{"formula": "C", "sg": "C2/m", "case": "uniaxial strain ∥ [100]: +1%, transverse dimensions constant", "xc": "DFT-r2SCAN", "calculated E_gap [eV]": 3.9, "measured": "unstrained C (diamond II, Fd-3m): band gap 5.47 eV"}
{"formula": "C10H12P2O4", "sg": "P-1", "case": "at a pressure of 2 GPa", "xc": "HSEsol", "calculated E_gap [eV]": 4.4}
{"formula": "C9H5N", "sg": "P-1", "case": "biaxially strained by +0.75% in the (001) plane", "xc": "SCC-DFTB+LJ (tight binding)", "calculated E_gap [eV]": 3.7}
{"formula": "Ba2CuPtSb2", "sg": "P-6m2", "case": "biaxially strained by -1.5% in the (0001) plane", "xc": "DFT-PBEsol", "calculated E_gap [eV]": 0.0}
{"formula": "CoMn2Ru5", "sg": "P3m1", "xc": "DFT-PBEsol", "calculated E_gap [eV]": 0.0}
{"formula": "Ba2LaO6Ta", "sg": "R-3", "xc": "BEEF-vdW", "remark": "doubtful: the cells may differ in a second way, such as a distortion that only some of them made, so their differences needn't come from the stated change", "calculated E_gap [eV]": 3.8}
{"formula": "Ru3Co3Ni", "sg": "I4mm", "case": "-4.5% biaxial strain in the (001) plane", "xc": "DFT-r2SCAN", "calculated E_gap [eV]": 0.0}
{"formula": "Cd4Hg2S3Se3", "sg": "P3m1", "xc": "PBEsol+D3(BJ)", "calculated E_gap [eV]": 0.2}
{"formula": "BiScTe3", "sg": "R3m", "xc": "DFT-PBEsol", "calculated E_gap [eV]": 0.4}
{"formula": "Cd2HgPbSe4", "sg": "Fmm2", "xc": "GW (G0W0@PBEsol)", "calculated E_gap [eV]": 1.7}
{"formula": "Cl", "sg": "Cmce", "case": "+0.75% uniaxial strain parallel to [100]", "xc": "GW (G0W0@HSE06)", "calculated E_gap [eV]": 7.0}
{"formula": "MnRh2S4", "sg": "Fd-3m", "xc": "DFT-r2SCAN", "calculated E_gap [eV]": 0.9}
{"formula": "C2Mo2N4Nb3W", "sg": "Cm", "xc": "DFT-HSE06", "calculated E_gap [eV]": 0.0}
{"formula": "Al3NbRu4", "sg": "I4/mmm", "xc": "DFT-r2SCAN", "calculated E_gap [eV]": 0.0}
{"formula": "O4Te3U4", "sg": "I4/mmm", "case": "+1.5% uniaxial strain parallel to [001]", "xc": "DFT-PBEsol", "remark": "doubtful", "calculated E_gap [eV]": 0.0}
{"formula": "double perovskite Ba2CdO6W", "case": "at a pressure of 3 GPa", "xc": "HSE06@PBE", "calculated E_gap [eV]": 4.8}
{"formula": "AlKSeTe", "sg": "I2_12_12_1", "xc": "DFT-HSE06", "calculated E_gap [eV]": 3.4}
{"formula": "PdSrTl", "sg": "P-62m", "xc": "DFT-PBEsol", "calculated E_gap [eV]": 0.0}
{"formula": "CuNiTi4", "sg": "P4/mmm", "case": "at a pressure of 4 GPa", "xc": "HISS", "calculated E_gap [eV]": 0.0}
{"formula": "LuGaAl2O6", "sg": "P4/mmm", "xc": "DFT-HSE06", "calculated E_gap [eV]": 0.0}
{"formula": "ZrTi3B2", "sg": "P-1", "case": "+1.5% biaxial strain in the (100) plane", "xc": "DFT-HSE06", "calculated E_gap [eV]": 0.0}
{"formula": "Cu5Ge", "sg": "R32", "case": "-0.75% uniaxial strain along [11-20]", "xc": "DFT-HSE06", "calculated E_gap [eV]": 0.0}
{"formula": "In3GaAl3P7", "sg": "R3m", "case": "+2% biaxial strain in the (0001) plane, other dimensions held", "xc": "DFT-HSE06", "calculated E_gap [eV]": 1.8}
{"formula": "Pd12TaTiV2", "sg": "I4/mmm", "xc": "PBEsol+DMFT", "calculated E_gap [eV]": 0.0}